Calculated properties

With GGA-PBEsol, we obtain for the polar Pca2₁ phase of ZrO2 with 6.25 cat.% Ga and compensating vacancies on 1.56% of O sites (in-plane cell vectors of the polar phase's (111) plane scaled by -1% biaxial strain, own orientation of lowest energy, one special quasi-random Zr30Ga2O63 cell) (remark: not checked against measurements; the best-oriented polar phase is strongly distorted) a pseudocubic lattice parameter, shortest axis of 5.034 Å, an intermediate pseudocubic lattice constant of 5.060 Å and a longest pseudocubic lattice parameter of 5.238 Å.
Calculations on dissolved Ni in Nb4N3 (space group I4/mmm, #139) (chemical potentials bounded by the elemental phases or spontaneous vacancy formation, competing compounds not considered) with optB86b-vdW on r2SCAN geometries (remark: the same calculation in r2SCAN missed its lab check; this route is in doubt) yield an equilibrium activation energy Q for diffusion via Nb vacancies in the Nb-rich limit, measured from its lowest-energy site of 5.69 eV and an activation energy for Nb-vacancy-mediated diffusion at equilibrium under N-rich conditions, referenced to the most stable site of 2.98 eV.
With r2SCAN+rVV10, we obtain for Gd,Ge-codoped m-Hf0.5Zr0.5O2 (P21/c), 6.25% Gd and 3.12% Ge per cation site, compensating V_O on 1.56% of O sites (cell and ions relaxed to zero stress, single Zr15Hf14Gd2GeO63 SQS cell) a mean static dielectric constant at fixed strain of 18.4, a smallest principal component of the clamped static dielectric tensor of 15.4, an intermediate principal low-frequency dielectric constant at constant strain, ionic plus electronic of 19.2 and a highest principal static k value at fixed strain of 20.7.
Calculations on vanadium substituting for Si in MoSi2 (space group I4/mmm, #139) with PBEsol on r2SCAN geometries (remark: not checked against measurements; may not be converged with the cell's size) yield a heat of solution of vanadium (references: bulk V and bulk Si) of 2.11 eV.
Calculations on the reaction I* + H* → HI(g) (recombinative desorption) at two top atoms that face each other across a trough (Si-I and Si-H) on otherwise H-saturated Si(110) (A = 1.25 nm² per surface cell) with RPBE//r2SCAN+rVV10 (remark: not checked against measurements) yield a ΔE_rxn (separated products) of 2.57 eV.
With ωB97X-D3(BJ), we obtain for the reactant complex of the gas-phase silylation Co(tmeda)Cl2 + SiHCl3 → Co(SiCl3)(tmeda)Cl + HCl (quartet; tmeda: tetramethylethylenediamine) a d(H–Cl) for the bond formed by the reaction of 2.96 Å and a Mayer bond order (MBO) of the H–Cl bond created during the reaction of 0.00.
With LDA, we obtain for α-PbO2-type TiO2 with 2 In for Ti and 1 Mo for Ti in 16 formula units (lowest arrangement found, stress-free) (remark: the same calculation in r2SCAN+rVV10 missed its lab check; the rutile cell can't hold a distortion that may lower it; these methods wrongly put other TiO2 phases below rutile; the α-PbO2-type cell's phonons weren't tested) a total energy with respect to the rutile phase of -49.0 meV per formula unit.
With r2SCAN ΔSCF, we obtain for Ta on W's site next to interstitial H in 2H-WSe2 (space group P63/mmc) (2H polytype, at the measured lattice, charge 0, atom: Se with 2 W at 2.54 Å and 1 Ta at 2.55 Å, 2.5 Å from the defect) (remark: such values missed their lab check, which had only other elements) a Se 3d BE shift vs. pristine crystal of -0.22 eV, an initial-state term of ΔEB(Se 3d) (defective minus perfect crystal) of -0.24 eV and a screening contribution to the Se 3d binding-energy shift with respect to the pristine crystal of 0.02 eV.
Calculations on Cu_{Cd} in zinc blende CdTe (in the q = -1 charge state) with r²SCAN (remark: such values missed their lab check, which had only other elements) yield an average change in tellurium 3d binding energy from its perfect-crystal value for 4 atoms 2.6 Å from the defect center (initial-state approximation) of -0.40 eV and an average change in cadmium 3d binding energy from its perfect-crystal value for 11 atoms 4.5 Å from the defect center (initial-state approximation) of -0.30 eV.
With r2SCAN ΔSCF on r2SCAN+rVV10 geometries, we obtain for a surface Mg atom (bonded to 5 O, and to N of the adsorbate; 0.1 Å above the adsorbate-free surface's top heavy atom; one of 2 alike) beside intact adsorbed SiH2(NEt2)2 on bare MgO(100) (coverage 0.57 per nm²) (remark: its lab check passed, but had no case like this; its calibration, in a metal, may not carry over) a Mg 2p3/2 core-level binding energy (CLBE, from the surface's pre-adsorption vacuum level, aligned to one measured peak) of 53.72 eV.
Calculations on the Ca_{Zr}-N_{O} complex in monoclinic ZrO2 (most stable configuration of each charge state) with r²SCAN (remark: not checked against measurements) yield a (2+/+) double donor level above the valence band of 0.93 eV, a pressure coefficient of the (+2/+1) transition level relative to the valence band maximum of -25 meV/GPa and a d[EC − ε(+2/+1)]/dP of 25 meV/GPa.
Calculations on an N vacancy near the interface of Si3N4 on GaN(1-100) (3.5 Å into the amorphous Si3N4 from interface 2, at a site bonded to 3 Si, Fermi level at the VBM of GaN, against N2 molecules) with r²SCAN (remark: one site in one model; not checked against measurements) yield a ΔEf, charge state +1 of 1.96 eV and a ΔEf, charge state 0 of 4.87 eV.
With PBEsol ΔSCF on HSE06 geometries, we obtain for an O atom (bonded to 2 Si at 1.59 to 1.60 Å with an angle of 155°; 2.5 Å from the defect's centre; 2.1 Å into the amorphous SiO2 from the interface) at interstitial H (charge -1; 4.1 Å into the amorphous SiO2 from the interface) in a stack of monoclinic HfO2(001) on amorphous SiO2 (remark: atoms' shifts narrowly missed their lab check; one small model of the interface) a XPS binding-energy shift of O 1s from the same atom's defect-free value of -0.49 eV, an O 1s core-level shift in the initial-state approximation, with respect to the same atom in the absence of the defect of -0.41 eV and a final-state term of ΔEB(O 1s) relative to the same atom in the defect-free model of -0.08 eV.
With HSE06 ΔSCF on r2SCAN+rVV10 geometries, we obtain for a Se atom (in C3H9ClSbSeSi; bonded to Si and Sb; accepting an H bond from O) of the adsorbed product of the step O-SbCl2* + Se(SiMe3)2 → O-SbCl(Se(SiMe3))* + SiMe3Cl (earlier: SbCl3 binds at O-H and loses Cl as HCl) on (101) face of alpha-cristobalite SiO2 carrying 4.9 hydroxyls per square nanometre as single silanols (0.61 nm⁻² coverage) (remark: its lab check passed, but had no case like this; its calibration, in a metal, may not carry over; the product may have lower forms; less sure, as electrons probably drifted into a level that the hole pulls down) a Se 3d5/2 core-level binding energy (CLBE, from the surface's pre-adsorption vacuum level, aligned to one measured peak) of 59.94 eV.
Calculations on Mg,Ta-codoped polar orthorhombic Hf0.5Zr0.5O2 (Pca2₁) with 3.12% Mg and 6.25% Ta on the cation sites (cell and ions relaxed to zero stress, single Zr15Hf14Ta2MgO64 SQS cell) with r2SCAN+rVV10 yield an effective coordination number of magnesium of 6.3, an average bond distance of Mg to its bonded neighbors of 2.160 Å, an effective coordination number of oxygen of 3.4 and an average bond distance of O to its bonded neighbors of 2.129 Å.
Calculations on interstitially incorporated Zr in amorphous MoN (initial guess: largest voids, structure relaxed, mean across sites) with RPBE on r2SCAN geometries (remark: the same calculation in r2SCAN missed its lab check; a learned potential made the glass; a lower path may be missing; the glass settled further at some sites; some hops don't start from their lowest state; single hops understate the barrier to diffusion) yield a min Em (single hop) of 1.65 eV and a saddle-point energy of the lowest-barrier hop relative to bulk Zr of -0.35 eV.
With r²SCAN, we obtain for Sc_{Zn} in zinc blende ZnTe (spin magnetic moments of 0 and 1 μB in charge states +1 and 0, respectively) a generalised configuration coordinate offset ΔQ between the +1 and 0 charge states of 1.88 amu^½ Å and a largest single-atom relaxation between charge states +1 and 0 of 0.05 Å.
With r2SCAN with half a core hole, we obtain for an O atom (neighbours Zn at 1.95 Å (which has 4 O), Zn at 1.97 Å (4 O), Zn at 1.97 Å (4 O), Zn at 2.00 Å (4 O)) in non-crystalline Ga-Zn oxide of metal composition Ga:Zn = 1:5 (defect-free, melt-quenched sample 2, broadened by 1 eV, energy scale aligned to the experimental peak of ZnO) (remark: such values missed their lab check; a learned potential made the glass) an oxygen K-edge XAS onset (0.25 Mb cross-section threshold) of 532.38 eV, an O K-edge XAS centroid (528–548 eV) of 538.72 eV, an O K-edge XANES peak energy (peak 1 of 2) of 536.7 eV and an E_peak (O K-edge XAS, 2nd of 2 peaks) of 540.1 eV.
Calculations on a Zn atom (bonded to 5 O at 1.93 to 2.48 Å) in amorphous In-Ga-Zn-O (In:Ga:Zn = 1:2:1) (no defects, quench #6) with LAK on r2SCAN geometries (remark: such values missed their lab check; a learned potential made the glass) yield a ⁶⁷Zn NMR quadrupolar coupling parameter C_Q of -14.5 MHz.
Calculations on the reaction Ge-S + H2 → Ge-H + H-S of one molecule with one Ge-S bond in amorphous GeS2 (at one 2.33 Å bond picked for a low transition state, with the attacked Ge bonded to 4 S, and the leaving S to 3 Ge at angles of 76° and 81° to the bond, in the product) with r2SCAN+rVV10 (remark: a learned potential made the glass) yield a r(Ge_attacked–S_leaving) of 3.61 Å, an internuclear distance r between the target germanium and the molecule's hydrogen atom that attacks it of 1.53 Å, a H···H distance (attacking atom of the molecule to transferred atom) of 2.19 Å and a leaving S–transferred H separation of 1.35 Å.
Calculations on the Ag_{Zn}-v_{S} complex in zinc blende ZnS (charge +1, atom: Zn with 3 S at 2.24 to 2.26 Å, 2.9 Å from the defect) with r²SCAN yield a ground-state Bader charge of Zn of 0.91 e and a Δq_Bader(Zn) relative to the pristine bulk of -0.03 e.
With r2SCAN+rVV10, we obtain for the reaction AsH3(g) → AsH2* + H* (dissociative adsorption; AsH2 goes to the In atom and H to the P atom) at two top atoms that face each other across a trough (bare In and bare P) on pristine (110) facet of InP (in-plane supercell area of 1.47 nm²) a change in outward dipole moment per cell from the initial surface to the transition state of 0.16 e Å and a change in the supercell dipole normal to the surface (positive outward), products adsorbed vs. before the step of -0.08 e Å.
With HSE, we obtain for an O vacancy with added H and F near the interface of SiO2 on the polar faces of 4H-SiC (depth 0.9 Å in a-SiO2 from interface 1, on Si-face 4H-SiC (0001)) (remark: one site in one model; its depth differs with its charge) a net magnetic moment (spin only) in charge state 0 of 0.00 μB.
Calculations on the reaction O(surface) + 2 HBr(g) → 2 Br(surface) + H2O(g) on initially pristine wurtzite-phase ZnO (10-10) after 1 O → 2 Br exchange at 1.5 O per nm² (surface area of 1.34 nm² per cell) with RPBE//r2SCAN+rVV10 (remark: not checked against measurements; a rebuilt layer, which a real surface needn't reach) yield an average reaction energy from zero to this coverage of -2.28 eV and a mean energy of reaction for raising the coverage from 0.7 per nm² to this value of -2.47 eV.